cubic K2SiF6 in Fm-3m | DFT-PBE | energy of formation -3.1 eV per atom [experimental value: formation enthalpy -2956 kJ/mol, or -3.4041 eV/atom (298 K)]
KAlH₂ in Cmcm | DFT-HSE06 | energy of formation -0.2 eV per atom
ThGeTe₄ in Cmc2₁ | r2SCAN+rVV10 | energy of formation -0.8 eV per atom
CsSrAs in P4/nmm | DFT-r2SCAN | energy of formation -1.0 eV per atom
α-AgF2 in Pbca | rev-vdW-DF2 | energy of formation -1.2 eV per atom [experimental value: formation enthalpy -370 kJ/mol (298 K)]
AgVF₇ in C2/m | r2SCAN+U | energy of formation -2.3 eV per atom
double perovskite Sr₂YNbO₆ | DFT-HSE06 | energy of formation -3.2 eV per atom
FeCrVO₇ in Cc | DFT-PBE | energy of formation -1.8 eV per atom
LuCo₄Cd in F4̄3m | DFT-r2SCAN | energy of formation -0.1 eV per atom
CaAu₄Cd₂ in I4/mmm | DFT-r2SCAN | energy of formation -0.5 eV per atom
K₂PtH₃ in Cmmm | DFT-r2SCAN | energy of formation -0.4 eV per atom
Cs₃SbS₂F₄ in Cm | r2SCAN+rVV10 | energy of formation -2.1 eV per atom
CuNiO₂ in P3₁21 | DFT-r2SCAN | energy of formation -0.9 eV per atom
Sr₂MgH₆ in P3̄m1 | r2SCANh | energy of formation -0.6 eV per atom
CsBaRuO₄ in P4/nmm | DFT-r2SCAN | energy of formation -1.9 eV per atom
NaCoAlH₅ in P4/nmm | DFT-r2SCAN | energy of formation -0.2 eV per atom
orthorhombic Co2C in Pnnm | DFT-PBE | energy of formation 0.2 eV per atom [experimental value: formation enthalpy 16.7 kJ/mol (298 K)]
ordered Na₀.₅Li₁.₅S in P2₁/m | r2SCAN+rVV10 | energy of formation -1.4 eV per atom
SbSBr in Pnma | DFT-PBE | energy of formation -0.5 eV per atom
NaAuSO4 in C2/c | DFT-r2SCAN | energy of formation -1.3 eV per atom
NaSiB in P4/nmm | DFT-PBE | energy of formation 0.3 eV per atom
CoF₃ in C2/c | DFT-r2SCAN | energy of formation -2.2 eV per atom [experimental value: CoF3 (R-3c): formation enthalpy -187 kcal/mol (single crystal, 298 K)]
K₂LiNi₃O₈ in R3̄m | DFT-r2SCAN | energy of formation -1.2 eV per atom
Cs₃MnBr₅ in P6₃/mcm | r2SCAN+rVV10 | energy of formation -1.7 eV per atom